* AgCrP2Se6 (space group C2, no. 5), 2D slab, 2 layers: DFT-PBE directionally averaged hole effective mass (harmonic mean) 1.037 m₀, max. atomic spin moment ms 3.102 μ_B
* CuGaSiO4 (space group Cc, no. 9), Cu-site Mn (Mn_{Cu}), 1 in 6: vdW-DF-cx (remark: doubtful: it includes the strain energy of another functional's geometry) substitution energy E_sub -0.86 eV